Computed values

[PET-OMat-S (machine-learned potential)] MnPd3PtNi3 [P-4m2]: bulk modulus B0 = 168 GPa
[MACE-MPA-0 (machine-learned potential)] Gd₂CoAl₄Sn₂ [I4/mmm]: bulk modulus B0 = 82 GPa
[SevenNet-l3i5 (machine-learned potential)] infinite-layer SrCuO₂: bulk modulus B0 = 110 GPa
[DFT-PBEsol] CaLuSeS [P4mm]: bulk modulus B0 = 78 GPa
[DFT-r2SCAN] YInOSe₂ [P4/nmm]: bulk modulus B0 = 78 GPa
[rVV10] C₁₀H₁₀AuN₂Te₈ [P-1]: bulk modulus B0 = 13 GPa
[DFT-PBEsol] SrGe₂Te₃ [P-3m1]: bulk modulus B0 = 48 GPa
[DFT-PBEsol] Mo4CrW5Co2 [C2/m], on the lattice of Mo4Mn5CrCo2: bulk modulus B0 = 615 GPa
[SevenNet-0 (machine-learned potential)] ScTaO₄ [Cmmm]: bulk modulus B0 = 178 GPa
[DFT-r2SCAN] B2 InY [Pm-3m]: bulk modulus B0 = 62 GPa
[DFT-PBEsol] TaCr2C [Cmmm]: bulk modulus B0 = 269 GPa
[PET-OMAD-S (machine-learned potential)] BaScAgTe3 [Cmcm]: bulk modulus B0 = 39 GPa